Simulation summary

According to harmonic transition-state theory on r2SCAN+rVV10//rev-vdW-DF2, the HCOOH* → HCOO* + H* step on the (10-15) facet of Ru precovered with 1.2 DMPD per nm² (1.69 nm² cell, dmpd: 2,4-dimethylpentadienyl) (remark: the same calculation in rev-vdW-DF2 missed its lab check on clean surfaces' barriers; any barrier to entering the layer is left out) has a log10 of the reaction probability per collision from the gas (300 °C, if the layer doesn't block it) of 0.0.
According to harmonic transition-state theory on optB88-vdW//rev-vdW-DF2, the surface step chd* → cyclo[CH2CHCHCHCHCH]* + H* on the Mo(110) surface carrying 1.8 preadsorbed CH2CHCHCH2 per nm² (1.12 nm² cell, chd: 1,3-cyclohexadiene) (remark: the same calculation in rev-vdW-DF2 missed its lab check on clean surfaces' barriers; the layer has a lower arrangement that the search missed; any barrier to entering the layer is left out; may be too fast, as any rise to the separated fragments isn't counted) has a log10 of the reaction probability per collision from the gas (300 °C, if the layer doesn't block it) of 0.0.
According to harmonic transition-state theory on optB88-vdW//rev-vdW-DF2, HCOOH* decomposition to HCOO* and H* on the (111) face of iridium carrying 3.1 acetylacetonate groups per square nanometer (1.61 nm² cell, acac: acetylacetonate) (remark: the same calculation in rev-vdW-DF2 missed its lab check on clean surfaces' barriers; the layer has a lower arrangement that the search missed; counts from the reactant's rearranged layer; the top may be too high, as its layer is in a higher form than the reactant's; the search may have missed a lower arrangement of the layer; any barrier to entering the layer is left out) has a log10 of the reaction probability per collision from the gas (300 °C, if the layer doesn't block it) of -4.8.
According to harmonic transition-state theory on rev-vdW-DF2, the reaction H2O* → OH* + H* on Rh(211) precovered with 1.7 (MeCp) per nm² (1.78 nm² cell) (remark: this method missed its lab check on clean surfaces' barriers; the layer has a lower arrangement that the search missed; counts from the reactant's rearranged layer; any barrier to entering the layer is left out) has a log10 of the reaction probability per collision from the gas (300 °C, if the layer doesn't block it) of -2.4.
According to harmonic transition-state theory on RPBE//rev-vdW-DF2, the reaction Sc(N(CH3)2)3* → Sc(CH3NCH2)(N(CH3)2)2* + H* on Al/Sc-terminated Al3Sc(111) precovered with 3.4 N(CH3)2 per nm² (2.03 nm² cell) (remark: the surface itself rearranges; the layer rearranges into a higher form than its reference, and a lower one may exist; may be too fast, as any rise to the separated fragments isn't counted) has a log10 of the reaction probability per collision from the gas (300 °C, if the layer doesn't block it) of -33.4.